DFT results

crystal & symmetry & theory & remark & alloy formation enthalpy from the I$\bar{4}$2d parent compounds InGaAs$_{2}$ and InGaSb$_{2}$ [meV per atom] \\
\hline
In2Ga2Sb3As & C2 & PBE0 & doubtful: it includes the strain energy of another functional's geometry & 13.49 \\